Simulation summary

Crystal; System; Theory; Remark; Decadic logarithm of the gas permeability coefficient in mol·m⁻¹·s⁻¹·Pa⁻¹ for that cell at infinite dilution and 25 °C
porous carbon-doped oxide (SiCOH) with a methyl-to-silicon ratio of 2:3 (Si27C18O45H54 supercell); one Cl2 molecule, single-cell bottleneck, center-to-nearest-atom distance 2.77 Å in the pristine glass, closest approach 2.62 Å between Cl and H; transition-state theory on r2SCAN+rVV10; "not checked against measurements; the glass is a bond-switching model; may hold only below about 10^4 Pa; for the intact gas, which may also react with the glass; a lower path may be missing; the top is approximate, as no saddle converged; uncertain by an order of magnitude or more; a real film may be far more permeable"; -11.0